{"formula": "Cs₃Sc₃PaSe₈", "sg": "R3̄m, No. 166", "xc": "r2SCAN+rVV10 shifted to the HSE06 gap", "calculated onset above band gap [eV]": 0.22, "onset of direct absorption at 10 per μm [eV]": 3.98, "direct absorption at 589 nm [per μm]": 2.8, "efficiency of an ideal solar cell 0.5 μm thick by direct absorption [%]": 18.0}
{"formula": "Nb₄Co₅Bi₅", "sg": "I4̄, No. 82", "xc": "r2SCAN shifted to the HSE06 gap", "calculated onset above band gap [eV]": 0.42, "onset of direct absorption at 10 per μm [eV]": 1.85, "direct absorption at 589 nm [per μm]": 38, "efficiency of an ideal solar cell 0.5 μm thick by direct absorption [%]": 20.4}
{"formula": "Ba₂CaCr₂O₆", "sg": "I4/mmm, No. 139", "xc": "r2SCAN+U shifted to the HSE06 gap", "calculated onset above band gap [eV]": 0.04, "onset of direct absorption at 10 per μm [eV]": 3.81, "direct absorption at 589 nm [per μm]": 0.00, "efficiency of an ideal solar cell 0.5 μm thick by direct absorption [%]": 18.9}
{"formula": "MgRu₂O₆", "sg": "P4₂/mnm, No. 136", "xc": "r2SCAN shifted to the HSE06 gap", "calculated onset above band gap [eV]": 0.16, "onset of direct absorption at 10 per μm [eV]": 1.82, "direct absorption at 589 nm [per μm]": 18, "efficiency of an ideal solar cell 0.5 μm thick by direct absorption [%]": 27.6}
{"formula": "OsBr₅", "sg": "P1̄, No. 2", "xc": "r2SCAN+rVV10 shifted to the HSE06 gap", "calculated onset above band gap [eV]": 0.04, "onset of direct absorption at 10 per μm [eV]": 1.56, "direct absorption at 589 nm [per μm]": 43, "efficiency of an ideal solar cell 0.5 μm thick by direct absorption [%]": 32.3}
{"formula": "KP (potassium monophosphide)", "sg": "P2₁2₁2₁, No. 19", "xc": "r2SCAN+rVV10 shifted to the HSE06 gap", "calculated onset above band gap [eV]": 0.01, "onset of direct absorption at 10 per μm [eV]": 2.38, "direct absorption at 589 nm [per μm]": 4.4, "efficiency of an ideal solar cell 0.5 μm thick by direct absorption [%]": 26.0}
{"formula": "In₂CrCl₂F₂", "sg": "P1̄, No. 2", "xc": "r2SCAN+U+rVV10 shifted to the HSE06 gap", "calculated onset above band gap [eV]": 0.17, "onset of direct absorption at 10 per μm [eV]": 3.88, "direct absorption at 589 nm [per μm]": 0.00, "efficiency of an ideal solar cell 0.5 μm thick by direct absorption [%]": 9.1}
{"formula": "AuCr₃O₈", "sg": "C2/m, No. 12", "xc": "r2SCAN+U shifted to the HSE06 gap", "calculated onset above band gap [eV]": 0.06, "onset of direct absorption at 10 per μm [eV]": 2.44, "direct absorption at 589 nm [per μm]": 0.00, "efficiency of an ideal solar cell 0.5 μm thick by direct absorption [%]": 16.2}
{"formula": "K2PdBr2Cl2", "sg": "Cmmm", "xc": "r2SCAN+rVV10 shifted to the HSE06 gap", "calculated onset above band gap [eV]": 1.07, "onset of direct absorption at 10 per μm [eV]": 4.19, "direct absorption at 589 nm [per μm]": 0.00, "efficiency of an ideal solar cell 0.5 μm thick by direct absorption [%]": 1.2}
{"formula": "Be2Si2AsP3", "sg": "C2", "xc": "r2SCAN shifted to the HSE06 gap", "calculated onset above band gap [eV]": 1.37, "onset of direct absorption at 10 per μm [eV]": 3.83, "direct absorption at 589 nm [per μm]": 0.028, "efficiency of an ideal solar cell 0.5 μm thick by direct absorption [%]": 3.1}
{"formula": "Sr2NiIrO6", "sg": "P21/c", "xc": "r2SCAN+U shifted to the HSE06 gap", "calculated onset above band gap [eV]": 0.03, "onset of direct absorption at 10 per μm [eV]": 2.30, "direct absorption at 589 nm [per μm]": 4.8, "efficiency of an ideal solar cell 0.5 μm thick by direct absorption [%]": 21.8}
{"formula": "Y₂Se₃ (yttrium(III) selenide)", "sg": "Fddd, No. 70", "xc": "r2SCAN+rVV10 shifted to the HSE06 gap", "calculated onset above band gap [eV]": 0.74, "onset of direct absorption at 10 per μm [eV]": 3.03, "direct absorption at 589 nm [per μm]": 0.00, "efficiency of an ideal solar cell 0.5 μm thick by direct absorption [%]": 5.9}
{"formula": "YCuOS", "sg": "Pmmn, No. 59", "xc": "r2SCAN shifted to the HSE06 gap", "calculated onset above band gap [eV]": 0.08, "onset of direct absorption at 10 per μm [eV]": 3.94, "direct absorption at 589 nm [per μm]": 0.00, "efficiency of an ideal solar cell 0.5 μm thick by direct absorption [%]": 9.8}
{"formula": "Bi2ZnS4", "sg": "C2/m", "xc": "r2SCAN shifted to the HSE06 gap with spin–orbit coupling", "calculated onset above band gap [eV]": 0.16, "onset of direct absorption at 10 per μm [eV]": 2.24, "direct absorption at 589 nm [per μm]": 6.4, "efficiency of an ideal solar cell 0.5 μm thick by direct absorption [%]": 24.6}
{"formula": "CsKHgF₆", "sg": "P3m1, No. 156", "xc": "r2SCAN shifted to the HSE06 gap", "calculated onset above band gap [eV]": 0.05, "onset of direct absorption at 10 per μm [eV]": 2.69, "direct absorption at 589 nm [per μm]": 0.00, "efficiency of an ideal solar cell 0.5 μm thick by direct absorption [%]": 6.7}
{"formula": "BaCaHgSb₂", "sg": "Cmc2₁, No. 36", "xc": "r2SCAN shifted to the HSE06 gap with spin–orbit coupling", "calculated onset above band gap [eV]": 0.23, "onset of direct absorption at 10 per μm [eV]": 1.77, "direct absorption at 589 nm [per μm]": 21, "efficiency of an ideal solar cell 0.5 μm thick by direct absorption [%]": 11.8}
{"formula": "Zn2FeV3O8", "sg": "R-3m", "xc": "r2SCAN+U shifted to the HSE06 gap", "calculated onset above band gap [eV]": 0.16, "onset of direct absorption at 10 per μm [eV]": 2.35, "direct absorption at 589 nm [per μm]": 0.00, "efficiency of an ideal solar cell 0.5 μm thick by direct absorption [%]": 14.5}
{"formula": "Na₃MnRh₃S₈", "sg": "R3̄m, No. 166", "xc": "r2SCAN shifted to the HSE06 gap", "calculated onset above band gap [eV]": 0.10, "onset of direct absorption at 10 per μm [eV]": 1.86, "direct absorption at 589 nm [per μm]": 16, "efficiency of an ideal solar cell 0.5 μm thick by direct absorption [%]": 30.2}
{"formula": "TlBi₂MnO₆", "sg": "P1, No. 1", "xc": "r2SCAN+U shifted to the HSE06 gap", "calculated onset above band gap [eV]": 0.11, "onset of direct absorption at 10 per μm [eV]": 3.42, "direct absorption at 589 nm [per μm]": 0.00, "efficiency of an ideal solar cell 0.5 μm thick by direct absorption [%]": 13.4}
{"formula": "Rb₂PbHg₂Se₄", "sg": "C2/m, No. 12", "xc": "r2SCAN+rVV10 shifted to the HSE06 gap", "calculated onset above band gap [eV]": 0.59, "onset of direct absorption at 10 per μm [eV]": 2.47, "direct absorption at 589 nm [per μm]": 1.5, "efficiency of an ideal solar cell 0.5 μm thick by direct absorption [%]": 13.8}
{"formula": "Cs₂Pt₃US₆", "sg": "Fmmm, No. 69", "xc": "r2SCAN+rVV10 shifted to the HSE06 gap", "calculated onset above band gap [eV]": 0.06, "onset of direct absorption at 10 per μm [eV]": 3.37, "direct absorption at 589 nm [per μm]": 0.00, "efficiency of an ideal solar cell 0.5 μm thick by direct absorption [%]": 15.2}
{"formula": "Ac2SiBr2", "sg": "P-3m1", "xc": "r2SCAN+rVV10 shifted to the HSE06 gap", "calculated onset above band gap [eV]": 0.03, "onset of direct absorption at 10 per μm [eV]": 1.02, "direct absorption at 589 nm [per μm]": 20, "efficiency of an ideal solar cell 0.5 μm thick by direct absorption [%]": 27.1}
{"formula": "SmTeI", "sg": "Pmmn", "xc": "r2SCAN+rVV10 shifted to the HSE06 gap", "remark": "4f levels left out", "calculated onset above band gap [eV]": 0.67, "onset of direct absorption at 10 per μm [eV]": 2.87, "direct absorption at 589 nm [per μm]": 0.00, "efficiency of an ideal solar cell 0.5 μm thick by direct absorption [%]": 7.4}
{"formula": "TlMo₂O₂Cl₇", "sg": "P1̄, No. 2", "xc": "r2SCAN+U+rVV10 shifted to the HSE06 gap", "calculated onset above band gap [eV]": 0.21, "onset of direct absorption at 10 per μm [eV]": 3.58, "direct absorption at 589 nm [per μm]": 0.00, "efficiency of an ideal solar cell 0.5 μm thick by direct absorption [%]": 5.8}
{"formula": "In₂Se₃ (indium(III) selenide)", "sg": "R3̄, No. 148", "xc": "r2SCAN+rVV10 shifted to the HSE06 gap", "calculated onset above band gap [eV]": 0.48, "onset of direct absorption at 10 per μm [eV]": 2.16, "direct absorption at 589 nm [per μm]": 8.7, "efficiency of an ideal solar cell 0.5 μm thick by direct absorption [%]": 8.2}
{"formula": "LaFe₂PaO₈", "sg": "I4̄m2, No. 119", "xc": "r2SCAN+U shifted to the HSE06 gap", "calculated onset above band gap [eV]": 0.37, "onset of direct absorption at 10 per μm [eV]": 2.31, "direct absorption at 589 nm [per μm]": 0.36, "efficiency of an ideal solar cell 0.5 μm thick by direct absorption [%]": 16.0}
{"formula": "AgCd₂AlTe₄", "sg": "I4̄2m, No. 121", "xc": "r2SCAN+rVV10 shifted to the HSE06 gap", "calculated onset above band gap [eV]": 0.10, "onset of direct absorption at 10 per μm [eV]": 2.91, "direct absorption at 589 nm [per μm]": 2.8, "efficiency of an ideal solar cell 0.5 μm thick by direct absorption [%]": 23.2}
{"formula": "GaV₂Cl₆", "sg": "C2/m, No. 12", "xc": "r2SCAN+U+rVV10 shifted to the HSE06 gap", "calculated onset above band gap [eV]": 0.50, "onset of direct absorption at 10 per μm [eV]": 1.85, "efficiency of an ideal solar cell 0.5 μm thick by direct absorption [%]": 16.4}
{"formula": "RbNaAg₂Se₂", "sg": "P3̄m1, No. 164", "xc": "r2SCAN+rVV10 shifted to the HSE06 gap", "calculated onset above band gap [eV]": 0.01, "onset of direct absorption at 10 per μm [eV]": 2.31, "direct absorption at 589 nm [per μm]": 8.1, "efficiency of an ideal solar cell 0.5 μm thick by direct absorption [%]": 30.9}
{"formula": "KTlIn2Te4", "sg": "I422", "xc": "r2SCAN+rVV10 shifted to the HSE06 gap", "calculated onset above band gap [eV]": 0.20, "onset of direct absorption at 10 per μm [eV]": 2.47, "direct absorption at 589 nm [per μm]": 1.8, "efficiency of an ideal solar cell 0.5 μm thick by direct absorption [%]": 18.9}
{"formula": "SrLuCuSe3", "sg": "Cmcm", "xc": "r2SCAN shifted to the HSE06 gap", "calculated onset above band gap [eV]": 0.79, "onset of direct absorption at 10 per μm [eV]": 3.73, "direct absorption at 589 nm [per μm]": 0.00, "efficiency of an ideal solar cell 0.5 μm thick by direct absorption [%]": 8.2}
{"formula": "MgCo₄O₈", "sg": "C2/m, No. 12", "xc": "r2SCAN+U shifted to the HSE06 gap", "calculated onset above band gap [eV]": 0.15, "onset of direct absorption at 10 per μm [eV]": 2.82, "direct absorption at 589 nm [per μm]": 0.00, "efficiency of an ideal solar cell 0.5 μm thick by direct absorption [%]": 10.0}